Calculated properties

Calculations on monoclinic Ba₄C₄F₂MgN₈ (P2₁/c) with DFT-r2SCAN yield a rms displacement along one axis at 0 K (Ba) of 0.039 Å, a rms displacement along one axis at 0 K (Mg) of 0.055 Å, a rms displacement along one axis at 0 K (C) of 0.058 Å, a rms displacement along one axis at 0 K (N) of 0.069 Å and a rms displacement along one axis at 0 K (F) of 0.066 Å.

Calculations on tetragonal Ru₄Sn₆Y (I-42m) with PBEsol+SOC yield a superconducting temperature at other mu star (0.10) of 0.67 K and a superconducting temperature at other mu star (0.16) of 0.11 K.

Calculations on tetragonal zinc tetracyanoplatinate (P4₂/mcm) with DFT-r2SCAN yield a highest polar longitudinal frequency of 2257 cm-1.

Calculations on beta-V2O5 (P21/m) (at 300 K) with r²SCAN+rVV10 yield a cubic forces at classical thermal displacements percent of harmonic of 15, a four phonon percent of heat carrying phonons scattering of 8 and a tunnelling percent of conductivity of 7.